We ran r2SCAN+rVV10 on polar orthorhombic (Pca21) Hf0.5Zr0.5O2 with Ce on 12.5% of the cation sites ((111) film at +2% biaxial strain, one quasi-random Hf14Zr14Ce4O64 cell, uniform polarization reversal with oxygen crossing the cation planes, through Pbcm) (remark: not checked against measurements) and found that its energy barrier for polarization reversal is 157.1 meV per formula unit, its energy difference between the reversed and initial states at fixed dopant positions is -7.7 meV per formula unit, its ferroelectric polarization P_s along c, half of the total reversal 2P_s is 74.6 μC cm⁻² and its spontaneous polarization along the film normal is 42.5 μC cm⁻².